Computed values

* PtScLiSi (space group F4̄3m, No. 216): PBEsol total (electronic + ionic) dielectric constant 24
* HfK₂TeO₆ (space group Fm3̄m, No. 225), +2.4% uniaxial deformation along [001], cell otherwise fixed: PBEsol (remark: doubtful: two programs disagree under PBEsol) total (electronic + ionic) dielectric constant 21
* Zn3HgW2O8 (space group P1), -2.4% uniaxial strain along [001]: r2SCAN total (electronic + ionic) dielectric constant 20
* Zn₂STe (space group C2, No. 5): PBEsol (remark: doubtful) total (electronic + ionic) dielectric constant 11
* SrCa3TeS3 (space group Amm2): r2SCAN+D3(BJ)-ATM total (electronic + ionic) dielectric constant 13
* HgCd₂MgS₄ (space group Pm, No. 6), under uniaxial strain of +2.4% in the [001] direction: PBEsol (remark: doubtful) total (electronic + ionic) dielectric constant 11
* AuCsSe₃ (space group C2/c, No. 15), sheared by +3.6% between the [001] and [010] axes: PBEsol (remark: doubtful) total (electronic + ionic) dielectric constant 12
* BaCa₄Te₅ (space group I4/mmm, No. 139): PBEsol (remark: doubtful) total (electronic + ionic) dielectric constant 14